Calculated properties

Within HSE06, an Ag-for-Al substitution (Ag_Al) in corundum (aluminum(III) oxide) (charge 0, spin 1, about C3 symmetry, nucleus: Al with 6 O at 1.85 to 1.97 Å, 2.84 Å from the atom with the most spin, mean of 3 alike) (remark: the isotropic part lacks core polarization) is found to have a ²⁷Al Fermi contact coupling A_iso of -4.47 MHz and a ²⁷Al dipolar hyperfine coupling b (A∥ = a_iso + 2b) of 0.47 MHz.

Within PBEsol, the band of the less bonded N-H stretch of hydrogen-bonded NH2 bonded to Hf and Si (one mode per cell) at the reacting site before the step N-H* + N-HfCl3* → (N)2HfCl2* + HCl (earlier: HfCl4 binds at N-H and loses Cl as HCl) on (0001) surface of β-Si₃N₄ bearing 6.0 NH₂ and 6.0 NH per square nanometer (1.5 nm² cell) (remark: not checked against measurements; rough, from few k-points) is found to have a total in-plane IR intensity per cell (both components added) of 34 km/mol.

Within rev-vdW-DF2, the SiH₃CH₃* → SiH₂CH₃* + H* step on Si-terminated TaSi₂(101̄2) at a CH₃ precoverage of 7.9 nm⁻² (1.53 nm² cell) (remark: this method missed its lab check on clean surfaces' barriers; the layer has a lower arrangement that the search missed; the surface itself rearranges; counts from the reactant's rearranged layer; the top may be too high, as its layer is in a higher form than the reactant's; only an estimate, as no saddle converged) is found to have an apparent activation barrier, referenced to the gas-phase reactant of 0.13 eV and a transition-state energy relative to that on the clean surface, both referenced to the gas phase of 0.89 eV.

Within HSE06 ΔSCF on r2SCAN geometries, an O atom (of a hydroxyl; neighbours Ga at 1.87 Å (which has 4 O), Ga at 1.99 Å (5 O); H at 0.969 Å; 0.97 Å from the defect) at interstitial H (charge +1; as a hydroxyl; nearest metals Ga at 2.4 Å, Ga at 2.5 Å, Ga at 2.6 Å, Ga at 3.0 Å and Ga at 3.4 Å) in amorphous In-Ga oxide (In:Ga = 1:5) (remark: a learned potential made the glass; without the cell's charged background, about 0.2 eV higher per unit of positive charge) is found to have a core-electron binding energy shift ΔCEBE of O 1s from the O mean in the defect-free film of 1.86 eV.